In the lab, bulk BAs (zincblende, F-43m) shows a band gap of 1.82 eV. We ran HSE06 hybrid DFT on a 2D sheet of BAs (P63/mmc, hexagonal) (3 monolayers) and found that its computed E_gap is 0.40 eV.
When B4AsN3 (P-43m, cubic) is calculated with PET-OMAD-S+D3(BJ) (machine-learned potential), the vt (polycrystal) is 7.001 km/s and the Debye temperature ΘD from the average sound velocity is 1169 K.